Calculated properties

Compound; Case; Functional; Remark; Absolute oxygen-17 quadrupolar coupling C_Q averaged over all oxygen atoms [MHz]; Mean absolute ¹⁷O C_Q of the 48 OM3 sites (M = metal) [MHz]; Mean absolute ¹⁷O C_Q of the 47 OM4 sites (M = metal) [MHz]
amorphous InGaZnO4; 96 O atoms, no defects, quench #8; DFT (r2SCAN); "such values missed their lab check; a learned potential made the glass"; 3.61; 4.60; 2.55